Calculated properties

| formula | symmetry | case | theory | remark | calculated energy gap [eV] | measured |
|---|---|---|---|---|---|---|
| SbVO$_{4}$ | P2$_{1}$/c | (001) facet, 10.3 Å thick | HISS | not the ground state; doubtful | 1.93 | - |
| Au$_{2}$CsP | Cmcm | - | N12 | - | 1.17 | - |
| SnLaCsF$_{6}$ | P321 | - | HSE06 | - | 5.62 | - |
| AgMo$_{5}$ | P2/m | - | PBEsol | - | 0.00 | - |
| WLa$_{2}$N$_{4}$ | Fddd | (001) facet, 16.4 Å thick | HSE06 | - | 2.14 | - |
| HfZrTiNi4As2P2 | Pm | - | HSE06 | - | 0.00 | - |
| Sc$_{2}$S$_{2}$Se | Immm | (100) facet, 14.9 Å thick | rev-vdW-DF2 | - | 1.12 | - |
| Au$_{8}$Pd | I4/mmm | - | HSE06 | - | 0.00 | - |
| AlHgAuAgSc$_{4}$ | C2/m | - | HSE06 | - | 0.00 | - |
| Ru4Ni3 | C2/m | (001) surface, 22.8 Å film | r2SCAN | - | 0.00 | - |
| Pb$_{2}$CsF$_{5}$ | I4/mmm | (100) facet, 11.8 Å thick | HSEsol | doubtful: the cell's symmetry or starting geometry may have kept it from a lower structure | 4.64 | - |
| STO (SrTiO$_{3}$) | P2$_{1}$/m | (010) facet, 3.8 Å thick | HSE12s | - | 5.29 | bulk SrTiO3 (cubic perovskite, Pm-3m): band gap 3.2 eV |
| Rb$_{4}$Cs$_{4}$Te$_{3}$Se | I4mm | - | evGW0@r2SCAN | - | 3.24 | - |
| scandium tantalate (ScTaO$_{4}$) | Pmn2$_{1}$ | (100) facet, 3.9 Å thick | r2SCAN | - | 5.37 | - |
| Zr$_{5}$Mg$_{4}$ | I4/mmm | (100) facet, 4.7 Å thick | r2SCAN | - | 0.00 | - |
| CuAu | I4$_{1}$/amd | - | HSE06 | - | 0.00 | - |